DFT results

1. Zr5BN4 (space group I4/m), neutral N vacancy: r2SCAN meta-GGA change in net spin moment caused by a single vacancy 0.00 μ_B